Q: What does r2SCAN+rVV10 give for C14H9ClN4O5S (No. 2)?
A: The modulus of the chlorine nuclear quadrupole coupling e²Qq/h is 74.3 MHz and the Cl NQR frequency ν_NQR (highest line) is 37.3 MHz.

Task: estimate the r2SCAN+rVV10 result for ZnScInTe3 (No. 62).
Answer: modulus of the scandium nuclear quadrupole coupling e²Qq/h 8.75 MHz, Sc NQR frequency ν_NQR (highest line) 1.83 MHz, EFG tensor eigenvalue V_zz for In -1.58 ×10²¹ V/m², η of the EFG at In 0.19, modulus of the indium nuclear quadrupole coupling e²Qq/h 29.5 MHz and In NQR frequency ν_NQR (highest line) 4.91 MHz

Q: What does r²SCAN give for Ag2InAsS4 (No. 1)?
A: The modulus of the arsenic nuclear quadrupole coupling e²Qq/h is 112 MHz and the As NQR frequency ν_NQR (highest line) is 56.3 MHz.

Task: estimate the r²SCAN result for La2MnCuAs2O2 (No. 115).
Answer: modulus of the manganese nuclear quadrupole coupling e²Qq/h 14.9 MHz, Mn NQR frequency ν_NQR (highest line) 4.48 MHz, EFG tensor eigenvalue V_zz for Cu 1.32 ×10²¹ V/m², η of the EFG at Cu 0.00, modulus of the copper nuclear quadrupole coupling e²Qq/h 7.03 MHz and Cu NQR frequency ν_NQR (highest line) 3.52 MHz

Task: estimate the r²SCAN result for MgPtZn2 (Pnma).
Answer: modulus of the zinc nuclear quadrupole coupling e²Qq/h 26.7 MHz and Zn NQR frequency ν_NQR (highest line) 7.34 MHz

Q: What does r²SCAN give for VPd6Cu2 (No. 12)?
A: The modulus of the copper nuclear quadrupole coupling e²Qq/h is 8.98 MHz and the Cu NQR frequency ν_NQR (highest line) is 4.51 MHz.

Task: estimate the r2SCAN+rVV10 result for C13H14Cl2N2Zn (P21/m).
Answer: modulus of the zinc nuclear quadrupole coupling e²Qq/h 10.5 MHz and Zn NQR frequency ν_NQR (highest line) 3.09 MHz

Q: What does r²SCAN give for huntite-type GdGa3(BO3)4?
A: The modulus of the gallium nuclear quadrupole coupling e²Qq/h is 4.88 MHz and the Ga NQR frequency ν_NQR (highest line) is 2.47 MHz.

Task: estimate the r2SCAN+U+rVV10 result for KAg2CrCl6 (R3).
Answer: modulus of the chromium nuclear quadrupole coupling e²Qq/h 0.254 MHz and Cr NQR frequency ν_NQR (highest line) 0.127 MHz

Task: estimate the r²SCAN result for Y2Ag2In (No. 127).
Answer: modulus of the indium nuclear quadrupole coupling e²Qq/h 161 MHz and In NQR frequency ν_NQR (highest line) 26.8 MHz

Q: What does r²SCAN give for ZrNbMo (No. 74)?
A: The modulus of the niobium nuclear quadrupole coupling e²Qq/h is 13.5 MHz, the Nb NQR frequency ν_NQR (highest line) is 2.21 MHz, the EFG tensor eigenvalue V_zz for Mo is 5.88 ×10²¹ V/m², the η of the EFG at Mo is 0.05, the modulus of the molybdenum nuclear quadrupole coupling e²Qq/h is 3.13 MHz and the Mo NQR frequency ν_NQR (highest line) is 0.938 MHz.

Task: estimate the r2SCAN+rVV10 result for Rb2ScGaBr6 (R-3).
Answer: modulus of the scandium nuclear quadrupole coupling e²Qq/h 1.49 MHz, Sc NQR frequency ν_NQR (highest line) 0.319 MHz, EFG tensor eigenvalue V_zz for Ga 0.73 ×10²¹ V/m², η of the EFG at Ga 0.00, modulus of the gallium nuclear quadrupole coupling e²Qq/h 3.03 MHz and Ga NQR frequency ν_NQR (highest line) 1.52 MHz

Q: What does r²SCAN give for Pd2Pt3Zn2 (No. 12)?
A: The modulus of the zinc nuclear quadrupole coupling e²Qq/h is 7.25 MHz and the Zn NQR frequency ν_NQR (highest line) is 2.10 MHz.

Task: estimate the r²SCAN result for Mg3Ga4Ge2 (No. 189).
Answer: modulus of the germanium nuclear quadrupole coupling e²Qq/h 31.3 MHz and Ge NQR frequency ν_NQR (highest line) 5.21 MHz

Task: estimate the r2SCAN+U result for CsHg2UI6 (No. 148).
Answer: modulus of the iodine nuclear quadrupole coupling e²Qq/h 323 MHz and I NQR frequency ν_NQR (highest line) 97.0 MHz

Task: estimate the r2SCAN+rVV10 result for Rb2YbMgAs2 (P-4m2).
Answer: modulus of the magnesium nuclear quadrupole coupling e²Qq/h 4.92 MHz, Mg NQR frequency ν_NQR (highest line) 1.48 MHz, EFG tensor eigenvalue V_zz for As -11.6 ×10²¹ V/m², η of the EFG at As 0.65, modulus of the arsenic nuclear quadrupole coupling e²Qq/h 87.3 MHz and As NQR frequency ν_NQR (highest line) 46.6 MHz